{"compound": "Li2OH3F3", "space_group": "Cmc21, No. 36", "method": "GGA-PBE", "volume [Å³/atom]": 9.3}